With r2SCAN+rVV10 on rescaled r2SCAN geometries, we obtain for I trapped at a vacancy of Ta in TaN in P-6m2 (I next to 6 N and 8 Ta, including the vacancy's formation, I taken from HI with release of H2, removed Ta referred to the pure element) (remark: not checked against measurements) a dissolution energy neglecting zero-point vibrations of 9.13 eV and a heat of solution with the ZPE correction calculated in r2SCAN of 9.15 eV.
With rev-vdW-DF2, we obtain for the reaction Ir(C2H4)2(Cp)* → Ir(C2H4)(Cp)* + C2H4* on Ir(111) precovered with 3.7 NH per nm² (slab cell with a surface area of 1.61 nm²) (remark: this method missed its lab check on clean surfaces' barriers; the layer has a lower arrangement that the search missed; the search may have missed a lower arrangement of the layer; a lower path, on which other bonds change too, may exist; DFT didn't follow the whole path; it binds differently on the clean surface; the clean surface's value is doubtful) a transition-state energy relative to that on the clean surface, both referenced to the gas phase of 0.83 eV.
Calculations on gaseous SbCl3(PMe3) (name: trichloro(trimethylphosphine)antimony) with ωB97M-V//ωB97X-D3(BJ) (remark: not checked against measurements) yield a vertical ionization energy of 8.82 eV, an IE_ad (cation made up of loosely associated fragments) of 7.71 eV, an AEA of 1.53 eV and an anion VDE of 2.65 eV.
Calculations on the surface reaction CH<sub>3</sub>C(CH<sub>3</sub>)N* → CH<sub>3</sub>C(CH<sub>2</sub>)N* + H* over η2-CuAl(001) (Al/Cu termination, b < c < a setting) with r2SCAN+rVV10//rev-vdW-DF2 (remark: the same calculation in rev-vdW-DF2 missed its lab check) yield a transition-state energy relative to the adsorbed reactant of 1.23 eV.